Calculated properties

compound	space group	case	theory	remark	surface energy [J/m2]
PtMo2Nb	Ama2	(110) face, 4.1 Å thick layer	DFT-HSE06	doubtful: it includes the strain energy of another functional's geometry	2.71